Simulation summary

Cu4Cd2Ge2SeSTe6 (space group Cm) (+3% biaxial strain in the (001) plane) was studied in DFT (PBEsol), where its average volume per atom equals 27 Å^3/atom.